Computed values

Zr$_4$NbN$_5$ (#139) by optB88-vdW (remark: doubtful: it includes the strain energy of another functional's geometry) → formation enthalpy -1.79 eV atom⁻¹
FeIr3Sn4 (R3), +2.4% biaxial strain in the (0001) plane, other dimensions held by MACE-MPA-0 (machine-learned potential) (remark: not the ground state) → total energy per atom referenced to zero strain 13.61 meV/atom, average in-plane stress (σ$_{xx}$ + σ$_{yy}$)/2 (tensile > 0) 4.897 GPa
GeS (germanium(II) sulfide), two-dimensional (2D) nanosheet by DFT (LDA) (remark: doubtful: it relaxed to a cell whose proportions differ from the given one's by over 8%) → lowest optical-branch frequency at the BZ center (negative for an imaginary mode) 77.28 cm-1
Zn3S2Se (P3m1), +4.5% biaxial strain in the (0001) plane by DFT (r2SCAN) → directional harmonic mean hole mass ⟨1/m$_h$*⟩⁻¹ 0.417 m₀, total energy per atom referenced to zero strain 35.45 meV/atom, average in-plane stress (σ$_{xx}$ + σ$_{yy}$)/2 (tensile > 0) 5.849 GPa
HfTiN (Pmn21) by DFT-PBEsol → d$_{max}$ from Hf to its first coordination shell 2.207 angstrom
MgGeN$_2$ (magnesium germanium nitride) (#156), (0001) biaxial strain, ε = +1% by DFT-PBEsol → length of lattice vector a 3.241 angstrom, lattice constant c 5.343 angstrom, volumetric mass density 4.269 g/cm^3, average distance from each atom to its closest neighbor 1.883 angstrom, minimum distance from Ge to its nearest neighbors 1.762 angstrom, d$_{max}$ from Ge to its first coordination shell 2.010 angstrom [experiment: unstrained MgGeN2 (Pna21): density = 4.41 g/cm³ (X-ray density, X-ray powder diffraction)]
SrMgO$_2$ (#62) by MACE-MPA-0 (machine-learned potential) → volume per atom 14.3 Å^3/atom
HfW$_2$MoN$_4$ (#164) by MACE-MPA-0 (machine-learned potential) → formation enthalpy -0.50 eV atom⁻¹